Simulation summary

[harmonic transition-state theory on RPBE//rev-vdW-DF2] the reaction Rh(CH2CHCH)(CO)2* → Rh(CO)2* + CH2CHCH* on Rh(111) (remark: DFT didn't follow the whole path): log10 of the forward rate constant in s⁻¹ (200 °C) = 7.3, log10 of the forward rate constant in s⁻¹ (300 °C) = 8.4, log10 of the forward rate constant in s⁻¹ (400 °C) = 9.2, log10 of the backward rate constant in s⁻¹ (300 °C, per site at unit coverages) = 9.7
[harmonic transition-state theory on rev-vdW-DF2] reaction Ti(N(CH3)2)2(NH2)Cl2* → Ti(N(CH3)2)2Cl2* + NH2* on N/Ti-terminated TiN(100) (remark: this method missed its lab check on barriers): log10 of the forward rate constant in s⁻¹ (200 °C) = 1.0, log10 of the forward rate constant in s⁻¹ (300 °C) = 3.2, log10 of the forward rate constant in s⁻¹ (400 °C) = 4.6, log10 of the backward rate constant in s⁻¹ (300 °C, per site at unit coverages) = 5.5
[harmonic transition-state theory on RPBE//rev-vdW-DF2] the reaction SiFCH3* → CH3* + SiF* on Si-terminated IrSi(011) (axes b < a < c): log10 of the forward rate constant in s⁻¹ (200 °C) = 3.2, log10 of the forward rate constant in s⁻¹ (300 °C) = 4.9, log10 of the forward rate constant in s⁻¹ (400 °C) = 6.0, log10 of the backward rate constant in s⁻¹ (300 °C, per site at unit coverages) = 4.3
[harmonic transition-state theory on r2SCAN+rVV10//rev-vdW-DF2] the reaction SiF2* → SiF* + F* on Ni/Si-terminated NiSi(111) (remark: the same calculation in rev-vdW-DF2 missed its lab check on barriers; the surface itself rearranges; no saddle, as the path falls straight to the products): log10 of the forward rate constant in s⁻¹ (200 °C) = 9.6, log10 of the forward rate constant in s⁻¹ (300 °C) = 10.1, log10 of the forward rate constant in s⁻¹ (400 °C) = 10.4, log10 of the backward rate constant in s⁻¹ (300 °C, per site at unit coverages) = 2.9, log10 of the reaction probability per collision from the gas (300 °C) = 0.0
[harmonic transition-state theory on RPBE//rev-vdW-DF2] the reaction W(CH3)2* + H* → W(CH3)* + CH4* on Si-terminated tetragonal WSi2(112) (remark: a much lower path may exist): log10 of the forward rate constant in s⁻¹ (200 °C, per site at unit coverages) = 1.1, log10 of the forward rate constant in s⁻¹ (300 °C, per site at unit coverages) = 3.4, log10 of the forward rate constant in s⁻¹ (400 °C, per site at unit coverages) = 5.0, log10 of the backward rate constant in s⁻¹ (300 °C, per site at unit coverages) = -1.3
[harmonic transition-state theory on optB88-vdW//rev-vdW-DF2] CNH₂(a) → NH₂(a) + C(a), CoSi₂(111), Si termination (remark: the same calculation in rev-vdW-DF2 missed its lab check on barriers): log10 of the forward rate constant in s⁻¹ (200 °C) = -2.4, log10 of the forward rate constant in s⁻¹ (300 °C) = 0.3, log10 of the forward rate constant in s⁻¹ (400 °C) = 2.2
[harmonic transition-state theory on RPBE//rev-vdW-DF2] the reaction SiH2OCH3* → CH3O* + SiH2* on Si-terminated TaSi2(10-12) (remark: the surface itself rearranges): log10 of the forward rate constant in s⁻¹ (200 °C) = 10.7, log10 of the forward rate constant in s⁻¹ (300 °C) = 11.1, log10 of the forward rate constant in s⁻¹ (400 °C) = 11.4
[harmonic transition-state theory on rev-vdW-DF2] Al–Cl scission reaction Al(C5H7O2)Cl₂* → Al(C5H7O2)Cl* + Cl* (C5H7O2 = acac) on Al/Co-terminated CoAl(110), acac: acetylacetonate (remark: this method missed its lab check on barriers; the saddle has no imaginary mode on a rigid slab): log10 of the forward rate constant in s⁻¹ (200 °C) = 9.1, log10 of the forward rate constant in s⁻¹ (300 °C) = 9.7, log10 of the forward rate constant in s⁻¹ (400 °C) = 10.0, log10 of the reaction probability per collision from the gas (300 °C) = 0.0
[harmonic transition-state theory on rev-vdW-DF2] reaction Sc(CH3NCH2)(N(CH3)2)2* → Sc(N(CH3)2)2* + CH3NCH2* on Al/Sc-terminated Al3Sc(111) (remark: this method missed its lab check on barriers): log10 of the forward rate constant in s⁻¹ (200 °C) = 8.5, log10 of the forward rate constant in s⁻¹ (300 °C) = 9.3, log10 of the forward rate constant in s⁻¹ (400 °C) = 9.9, log10 of the backward rate constant in s⁻¹ (300 °C, per site at unit coverages) = 7.8
[harmonic transition-state theory on optB88-vdW//rev-vdW-DF2] dissociation of adsorbed SiHCH₃ to adsorbed CH₃ and SiH on Si-terminated TiSi(210) (lattice constants b < c < a) (remark: the same calculation in rev-vdW-DF2 missed its lab check on barriers): log10 of the forward rate constant in s⁻¹ (200 °C) = 0.3, log10 of the forward rate constant in s⁻¹ (300 °C) = 2.5, log10 of the forward rate constant in s⁻¹ (400 °C) = 4.0, log10 of the backward rate constant in s⁻¹ (300 °C, per site at unit coverages) = 9.1
[harmonic transition-state theory on r2SCAN+rVV10//rev-vdW-DF2] H atom transfer from adsorbed C₂H₂ to the Si-terminated C54-TiSi₂(111) surface, leaving CHC* (remark: the same calculation in rev-vdW-DF2 missed its lab check on barriers): log10 of the forward rate constant in s⁻¹ (200 °C) = -5.6, log10 of the forward rate constant in s⁻¹ (300 °C) = -2.3, log10 of the forward rate constant in s⁻¹ (400 °C) = 0.0, log10 of the backward rate constant in s⁻¹ (300 °C, per site at unit coverages) = 2.8, log10 of the reaction probability per collision from the gas (300 °C) = 0.0
[harmonic transition-state theory on r2SCAN+rVV10//rev-vdW-DF2] surface reaction CCHCHCHCHCC* + O* ⟶ CCCHCHCHCC* + OH* on the Mo(110) slab (remark: the same calculation in rev-vdW-DF2 missed its lab check on barriers): log10 of the forward rate constant in s⁻¹ (200 °C, per site at unit coverages) = -7.8, log10 of the forward rate constant in s⁻¹ (300 °C, per site at unit coverages) = -4.1, log10 of the forward rate constant in s⁻¹ (400 °C, per site at unit coverages) = -1.5, log10 of the backward rate constant in s⁻¹ (300 °C, per site at unit coverages) = 3.8